DFT results

r2SCAN gives orthorhombic MnCu<sub>2</sub>SiS<sub>4</sub> [Pmn2<sub>1</sub>] (remark: without LO-TO splitting) a highest-frequency Γ mode without LO–TO splitting of 512 cm⁻¹.
HSE06 + SOC gives p-type conduction in trigonal SnMg<sub>2</sub>F<sub>6</sub> [P-31m] a (PF/τ)_max (300 K) of 10 ×10¹⁰ W/(m K² s), a (PF/τ)_max (600 K) of 30 ×10¹⁰ W/(m K² s) and a (PF/τ)_max (900 K) of 41 ×10¹⁰ W/(m K² s).